When the band of the antisymmetric deformation of CH3 bonded to C (2 modes per cell) at the reacting site after the step Si-H* + Hf(NEtMe)4 → Si-NEtMe* + HfH(NEtMe)3 on H-passivated Si(100)-2×1 surface made up of H–Si–Si–H dimers (1.2 nm² surface cell) is calculated with PBEsol (remark: the product may have lower forms), the intensity-weighted band centre (harmonic) is 1415 cm⁻¹. We ran r2SCAN+rVV10 on the band of the symmetric Si-Cl stretch of Cl bonded to Si (mixed with the skeletal bend at SiH bonded to two Cl and O; one mode per cell) at the reacting site before the step O-SiHCl2* + H2O → O-SiHCl(OH)* + HCl (earlier: SiHCl3 binds at O-H and loses Cl as HCl) on amorphous SiO2 with 4.1 OH per nm² (1.5 nm² cell) (remark: such values missed their lab check in r2SCAN+rVV10; one small patch, and a learned potential made the glass; less sure, as it couples to atoms that were held) and found that its harmonic frequency is 503 cm⁻¹ and its harmonic wavenumber ν̃ of the deuterated analogue (D instead of H) is 495 cm⁻¹.